Simulation summary

Crystal  Theory  Remark  Result
one NO molecule on free-standing monolayer h-BN with a triangular nine-atom hole (six B and three N) whose 9 rim atoms each carry one H  rev-vdW-DF2 on r2SCAN+rVV10 geometries  r2SCAN+rVV10 missed its lab check on the few such cases measured; partly strain, at r2SCAN+rVV10's lattice constant; only a gas that has settled in a well meets a barrier  energy of the penetration transition state with respect to the free gas -0.056 eV
single H2O molecule on suspended graphene with one H-terminated nanopore (ten atoms of two adjacent rings missing, one H on each of 8 rim atoms)  RPBE-D3(0) on r2SCAN+rVV10 geometries  r2SCAN+rVV10 missed its lab check on the few such cases measured; partly strain, at r2SCAN+rVV10's lattice constant; only a gas that has settled in a well meets a barrier  energy of the penetration transition state with respect to the free gas -0.138 eV
one Ne atom on free-standing monolayer h-BN with a six-atom hole (one ring) whose 6 rim atoms each carry one H  rev-vdW-DF2 on r2SCAN+rVV10 geometries  r2SCAN+rVV10 missed its lab check on the few such cases measured; partly strain, at r2SCAN+rVV10's lattice constant  energy of the penetration transition state with respect to the free gas 0.72 eV; E_a for membrane permeation (from the physisorbed state) 0.76 eV